Computed values

half-Heusler LuAuSn / r2SCAN / density: 11.28 g/cm³ / energy above competing phases: -162 meV/atom / cohesive energy: 4.52 eV/atom / states at Fermi level: 0.03 per eV per atom
Er3Cu4Ge4 (space group Immm) / r2SCAN / density: 9.28 g/cm³ / energy above competing phases: -33 meV/atom / states at Fermi level: 0.19 per eV per atom
La2YSb2 (space group P4/mbm) / PBEsol / density: 6.69 g/cm³ / energy above competing phases: 15 meV/atom / states at Fermi level: 1.29 per eV per atom
Ba3In (space group P6_3/m) / revTPSS / density: 4.75 g/cm³ / states at Fermi level: 0.71 per eV per atom
ZrGeSb (space group P4/nmm) / r2SCAN+rVV10 / density: 7.54 g/cm³ / energy above competing phases: 2 meV/atom / cohesive energy: 4.96 eV/atom / states at Fermi level: 0.31 per eV per atom
LiV4OF11 (space group P1) / r2SCAN+U / density: 3.59 g/cm³ / energy above competing phases: 38 meV/atom
TiNb3C4 (space group R-3m) / r2SCAN / density: 7.08 g/cm³ / energy above competing phases: 10 meV/atom / cohesive energy: 7.54 eV/atom / states at Fermi level: 0.34 per eV per atom
Ba2Rh3 (space group P-3m1) / PBEsol / density: 6.28 g/cm³ / energy above competing phases: 22 meV/atom / states at Fermi level: 1.28 per eV per atom
maslovite (BiPtTe) / r2SCAN / density: 11.62 g/cm³ / energy above competing phases: -7 meV/atom / cohesive energy: 3.78 eV/atom / states at Fermi level: 0.47 per eV per atom [observed: BiPtTe (maslovite, Pa-3): density 11.81 g/cm³]
Li4Ba3Bi4 (space group Immm) / r2SCAN+rVV10 / density: 6.40 g/cm³ / energy above competing phases: -8 meV/atom / cohesive energy: 3.08 eV/atom / states at Fermi level: 0.14 per eV per atom
Ho3GaO6 (space group Cmc2_1) / r2SCAN / density: 8.46 g/cm³ / energy above competing phases: 0 meV/atom
Sr16V8O31 (space group P1) / r2SCAN+U / density: 5.12 g/cm³